Simulation summary

r2SCAN shifted to the HSE06 gap run on RbTlHg2F8 [P2/m] finished: RI at 589 nm (along b) = 1.63, index of refraction at 589 nm along a principal axis tilted 36° from a = 1.66, principal refractive index at 589 nm (axis inclined 42° to c) = 1.73
r2SCAN+rVV10 run on AgSH (silver hydrosulfide) [Aem2] finished: electron effective mass along [001] = 0.34 m₀, m_e* along a = 0.57 m₀, electron effective mass along the b axis = 0.72 m₀
r²SCAN run on Sr2AlGe3 [Pnma] finished: smallest germanium–germanium separation d_min = 2.49 Å, shortest Al–Ge bond length = 2.58 Å, shortest Sr–Ge bond length = 3.12 Å
r²SCAN run on La4Os6O19 [I23] finished: La 5d orbital occupancy per atom = 1.0, centroid of the occupied La 5d PDOS (E_F = 0) = -4.96 eV, La 4f orbital occupancy per atom = 0.2, centroid of the occupied La 4f PDOS (E_F = 0) = -3.79 eV, Os 5d orbital occupancy per atom = 5.5, centroid of the occupied Os 5d PDOS (E_F = 0) = -4.88 eV
r²SCAN run on TiV3Mo3 [P-1] finished: atomic volume = 15 Å³ per atom
r²SCAN run on Nb2MnSi2 [C2/m] finished: atomic volume = 15 Å³ per atom
r²SCAN run on Li15Au4 [I-43d] finished: DOS at E_F with SOC = 0.30 per eV per atom
r2SCAN+rVV10 run on C10H11NO2 [P-1] finished: elastic stiffness constant C44 = 7.9 GPa, elastic stiffness constant C55 = 11.7 GPa, elastic stiffness constant C66 = 12.3 GPa, elastic stiffness constant C14 = 0.9 GPa, elastic stiffness constant C15 = -1.6 GPa, elastic stiffness constant C16 = 7.0 GPa
r²SCAN run on ErAsTe [Pnma] finished: electron effective mass along the b axis = 0.18 m₀, electron effective mass along [001] = 0.19 m₀, m_e* along a = 0.24 m₀
r2SCAN+U run on LiCoP2O7 [P21] finished: ΔE_f = -2.2 eV atom⁻¹
r²SCAN run on Sr2IrAu3Ge4 [P-4m2] finished: atomic volume = 21 Å³ per atom
r²SCAN run on Ce(IO3)3 [P21/c] finished: Ce 5d orbital occupancy per atom = 1.0, occupied Ce 5d band center relative to the valence band maximum = -5.88 eV, Ce 4f orbital occupancy per atom = 1.2, occupied Ce 4f band center relative to the valence band maximum = -0.33 eV, I 5p orbital occupancy per atom = 2.1, occupied I 5p band center relative to the valence band maximum = -7.78 eV
r²SCAN run on BaCu2Au3 [P6/mmm] finished: average net Bader charge per Ba atom = 1.35 e, average net Bader charge per Cu atom = 0.16 e, average net Bader charge per Au atom = -0.56 e
r²SCAN run on Hf2MnPd [Fm-3m] finished: DOS at E_F with SOC = 0.96 per eV per atom
r²SCAN run on Ba2CuAu [Pmc21] finished: incompressibility = 26 GPa
r²SCAN run on EuGaTeO6 [P312], 151Eu Mössbauer spectrum finished: isomeric shift of Eu referred to EuF3 = 1.3 mm/s